We ran r²SCAN+rVV10 on the reaction RuCp2 → C10H9Ru* + H* (by C-H scission; RuCp2 = bis(cyclopentadienyl)ruthenium) at a full inhibitor layer of butanethiol (bound by BuSH → C4H9S* + ½ H2; 5.7 per nm²) on clean (0001) facet of Ru (in-plane cell area 1.57 nm²) (remark: not checked against measurements; from a constrained structure, not a true saddle) and found that its transition-state energy referenced to the reactants at infinite separation is 5.65 eV, its ΔE‡ (from the adsorbed state) is 6.17 eV and its TS energy on the inhibited surface relative to that on the uninhibited surface, each at its best site is 7.73 eV.